DFT (PBEsol) gives Bi<sub>2</sub>Os<sub>2</sub>O<sub>7</sub> pyrochlore ((001) in-plane biaxial strain of +0.75%) a theoretical band-gap energy of 0.00 eV.
PET-MAD-S 1.6 (machine-learned potential) predicts that ZrS2 in Pca21 has a total energy with respect to the P21/c structure of 47.29 meV atom⁻¹.